Crystal & Space group & System & Theory & Remark & Result \\
\hline
MoSi$_{2}$ (molybdenum silicide) & I4/mmm & Ta dissolved, rich limits set by the pure elements or spontaneous vacancies, ignoring other compounds & r²SCAN & not checked against measurements; may not be converged with the cell's size; this route is in doubt & activation energy for interstitial diffusion at equilibrium under Mo-rich conditions, referenced to the most stable site 8.64 eV; activation energy for interstitial diffusion at equilibrium under Si-rich conditions, referenced to the most stable site 10.05 eV \\
TaSi2 & P6222 & dissolved Mn, rich limits set by the pure elements or spontaneous vacancies, ignoring other compounds & r²SCAN & not checked against measurements & activation energy for interstitial diffusion at equilibrium under Ta-rich conditions, referenced to the most stable site 4.40 eV; activation energy for interstitial diffusion at equilibrium under Si-rich conditions, referenced to the most stable site 4.38 eV \\
Ta$_{2}$N (tantalum nitride) & P$\bar{3}$1m & Al dissolved, rich limits set by the pure elements or spontaneous vacancies, ignoring other compounds & RPBE on r²SCAN geometries & not checked against measurements & activation energy for interstitial diffusion at equilibrium under Ta-rich conditions, referenced to the most stable site 6.34 eV; activation energy for interstitial diffusion at equilibrium under N-rich conditions, referenced to the most stable site 7.52 eV \\
TiN (titanium nitride) & Fm$\bar{3}$m & Fe dissolved, rich limits set by the pure elements or spontaneous vacancies, ignoring other compounds & r²SCAN & not checked against measurements & activation energy for interstitial diffusion at equilibrium under Ti-rich conditions, referenced to the most stable site 5.00 eV; activation energy for interstitial diffusion at equilibrium under N-rich conditions, referenced to the most stable site 7.22 eV \\